Crystal  Case  Theory  Remark  Interlayer binding energy E$_b$ per interface [meV Å⁻²]
6-layer stack of BN in Ab Bc Ca Ab Bc Ca stacking  stacking order: bottom → top, anions: uppercase  rev-vdW-DF2  not checked against measurements; this method probably binds layers somewhat too strongly  21.41